Crystal & Symmetry & Method & Result \\
\hline
Cu$_{2}$SrO$_{2}$ & I4$_{1}$/amd & Boltzmann equation in the hybrid HSE06 & share of the lattice thermal conductivity that is tunnelling between modes at 300 K by the Boltzmann equation in HSE06 15.48 %; ratio of the best direction's lattice thermal conductivity to the worst's at 300 K by the Boltzmann equation in HSE06 1.10; lattice thermal conductivity in HSE06 at 300 K in the worst direction 2.21 W/(m K); mean width of the phonons, as a share of their frequency, at 300 K by the Boltzmann equation in HSE06 7.75 %; mean lattice thermal conductivity at 300 K by the Boltzmann equation in HSE06 2.28 W/(m K) \\
NiScB$_{4}$ & Pbam & r²SCAN & formation energy -0.60 eV per atom \\